Calculated properties

Q: What does a collision-limit estimate on CCSD(T)//PBE0-D3(BJ) give for the gas-phase reaction ZrCl3(NCO) → ZrCl3 + NCO (remark: not checked against measurements)?
A: The log10 of an upper bound on the high-pressure rate constant in s⁻¹ (200 °C) is -35.0, the log10 of an upper bound on the high-pressure rate constant in s⁻¹ (300 °C) is -25.7 and the log10 of an upper bound on the high-pressure rate constant in s⁻¹ (400 °C) is -19.1.

Task: estimate the a collision-limit estimate on ωB97M(2)//PBE0-D3(BJ) result for the gas-phase reaction GeCpCl3 → GeCl3 + Cp (remark: not checked against measurements).
Answer: log10 of an upper bound on the high-pressure rate constant in s⁻¹ (200 °C) -9.4, log10 of an upper bound on the high-pressure rate constant in s⁻¹ (300 °C) -4.3 and log10 of an upper bound on the high-pressure rate constant in s⁻¹ (400 °C) -0.7

Q: What does a collision-limit estimate on r²SCAN-D4//PBE0-D3(BJ) give for the gas-phase reaction Cu(hfac)(NH3) → Cu(hfac) + NH3 (hfac: hexafluoroacetylacetonato) (remark: not checked against measurements)?
A: The log10 of an upper bound on the high-pressure rate constant in s⁻¹ (200 °C) is 0.4, the log10 of an upper bound on the high-pressure rate constant in s⁻¹ (300 °C) is 3.3 and the log10 of an upper bound on the high-pressure rate constant in s⁻¹ (400 °C) is 5.4.

Q: What does a collision-limit estimate on ωB97M(2)//PBE0-D3(BJ) give for the gas-phase reaction SnMe3(SH) → SnMe3 + SH (remark: not checked against measurements)?
A: The log10 of an upper bound on the high-pressure rate constant in s⁻¹ (200 °C) is -19.0, the log10 of an upper bound on the high-pressure rate constant in s⁻¹ (300 °C) is -12.7 and the log10 of an upper bound on the high-pressure rate constant in s⁻¹ (400 °C) is -8.2.